| compound | space group | functional | remark | result |
|---|---|---|---|---|
| Nb2ZrTaW4Si4 | Amm2 | PET-MAD-S 1.6 (machine-learned potential) | - | lowest optical phonon at the zone centre (negative if imaginary) 84.13 cm⁻¹ |
| KYbBr3 | Pm-3m | r2SCAN | 4f levels left out | computed smallest direct gap 4.935 eV |